Crystal  System  Functional  Remark  Result
a-InGaZnO<sub>4</sub> (low density, 5.53 g/cc)  O atom (neighbours In at 2.03 Å (which has 6 O), In at 2.04 Å (5 O), In at 2.19 Å (5 O)), defect-free, melt-quenched sample 4, broadened by 1 eV, energy scale aligned to the experimental peak of ZnO  r2SCAN with a full core hole  such values missed their lab check; a learned potential made the glass  X-ray absorption onset E<sub>onset</sub> at the O K edge (0.25 Mb criterion) 530.99 eV; intensity-weighted mean energy of the O K-edge absorption (528–548 eV) 538.32 eV; O K-edge XANES peak energy (peak 1 of 4) 532.3 eV; O K-edge absorption peak energy (2nd of 4 peaks) 536.8 eV; O K-edge absorption peak energy (3rd of 4 peaks) 539.6 eV; photon energy of the 4th of 4 absorption maxima at the oxygen K edge 545.4 eV
elementary step CCN* → CN* + C* on NiSi(111) with mixed Ni/Si termination  -  harmonic transition-state theory on rev-vdW-DF2  this method missed its lab check on barriers  log10 of the forward rate constant in s⁻¹ at 200 °C -8.1; log10 of the forward rate constant in s⁻¹ at 300 °C -4.3; log10 of the forward rate constant in s⁻¹ at 400 °C -1.5